First-principles data

[r2SCAN ΔSCF on r2SCAN+rVV10 geometries] bare NiSi(010), in the setting Pnma, whose b is the shortest axis, C atom (bonded to 3 H and N; one of 8 alike) of intact adsorbed Sn(NMe2)4, coverage 0.44 per nm² (remark: not checked against measurements; the thin slab distorts; the surface is metastable, as it has a lower form; at best metastable, as a reacted form is lower; a charge-transfer final state, so the main line may lie higher): core-level C 1s binding-energy shift (relative to C bonded to 3 H and N in gaseous Sn(NMe2)4, after adding the adsorbate-free surface's work function) = -1.07 eV, final-state (screening) part of the C 1s shift (relative to C bonded to 3 H and N in gaseous Sn(NMe2)4, after adding the adsorbate-free surface's work function) = -1.47 eV
[PBEsol ΔSCF on r2SCAN+rVV10 geometries] bare monoclinic HfO2(001), C atom (bonded to 3 H and N; C-N 1.50 Å; one of 2 alike) of intact adsorbed SiMe2(NMe2)2, coverage 0.95 per nm² (remark: not checked against measurements; the surface is metastable, as it has a lower form; a bond of the surface opens): core-level C 1s binding-energy shift (relative to C bonded to 3 H and N in gaseous SiMe2(NMe2)2) = 0.18 eV